Calculated properties

formula, symmetry, system, method, remark, result
low-temperature phase MnBi, P63/mmc, -, DFT-r2SCAN, -, pressure coefficient of the highest-frequency mode 7.2 cm-1/GPa; −∂ln ν/∂ln V for the topmost phonon mode 1.68; minimum mode Grüneisen parameter γ_min (ω ≥ 50 cm-1) 1.6; elastic bulk modulus 48 GPa
C3H12NNaO8P2, P-1, p-type conduction, HSE06+SOC, "The holes are so heavy that they may hop rather than move in bands, which the calculation assumes", thermopower at 600 K for a doping level of 1e+18 cm⁻³ 726 μV K⁻¹; thermopower at 600 K for a doping level of 1e+19 cm⁻³ 527 μV K⁻¹; thermopower at 600 K for a doping level of 1e+20 cm⁻³ 327 μV K⁻¹; thermopower at 600 K for a doping level of 1e+21 cm⁻³ 113 μV K⁻¹
Be2(BO3)F, R-3c, -, DFT-r2SCAN, -, electron–LO-phonon coupling constant αe 1.77; electron polaron stabilization energy 222 meV; electron-polaron mass m_pol 0.86 mₑ; Fröhlich α (holes) 3.47; hole-polaron binding energy Eb 443 meV; hole-polaron mass m_pol 5.2 mₑ
Ti(IO3)4, P-1, -, r2SCAN+rVV10, -, largest phonon frequency in the Brillouin zone 882 cm-1; zone-center wavenumber νLO of the highest longitudinal mode 869 cm-1; average phonon frequency 353 cm-1; Debye temperature ΘD based on the mean phonon frequency ⟨ω⟩ 677 K; largest gap in the vibrational density of states (VDOS) 59 cm-1; E_ZPE 65.7 meV/atom
Bi4Ru2O11, P-1, at T = 300 K, DFT-r2SCAN, -, phonon thermal conductivity in the a direction inside one 100 nm grain 1.5 W/m·K; b-axis κph within one 100 nm crystallite 1.9 W/m·K; κL along c in a single 100 nm grain 1.3 W/m·K
Mn3PSe8, R-3m, at T = 600 K, r2SCAN+rVV10, -, upper cut-off frequency enclosing 50% of the integrated spectral thermal conductivity κ(ω) 51 cm-1; upper cut-off frequency enclosing 90% of the integrated spectral thermal conductivity κ(ω) 111 cm-1
Rb3(CO3)F, R-3c, electron carriers, HSE06+SOC, -, thermopower at 300 K for a doping level of 1e+18 cm⁻³ -408 μV K⁻¹; thermopower at 300 K for a doping level of 1e+19 cm⁻³ -217 μV K⁻¹; thermopower at 300 K for a doping level of 1e+20 cm⁻³ -70 μV K⁻¹
KIn(SeO3)2, Pnma, -, DFT-r2SCAN, -, phonon free energy Fph(50 K) 62 meV/atom; phonon free energy Fph(100 K) 59 meV/atom; phonon free energy Fph(200 K) 46 meV/atom; phonon free energy Fph(298 K) 26 meV/atom; phonon free energy Fph(600 K) -75 meV/atom; phonon free energy Fph(1000 K) -264 meV/atom
Ca3AsN, Pnma, -, HSE06+SOC, -, Seebeck coefficient α at 900 K without doping -119 μV K⁻¹
Y2MgPdO6, P21/c, -, DFT-r2SCAN, -, "ωLO,max 688 cm-1"
Cu2MgSiTe4, I-42m, -, r2SCAN and r2SCAN+rVV10, -, ordinary index of refraction no (E ⊥ c) 2.980; n (E ∥ c) 3.156
Ba5Ir2O10, C2221, -, PBEsol+U, -, "peak electromechanical coupling k² of the shear thickness mode 0.1 %; maximum e31,f of a clamped film 0.11 C m⁻²; highest figure of merit for piezoelectric energy harvesting 0.05 GPa"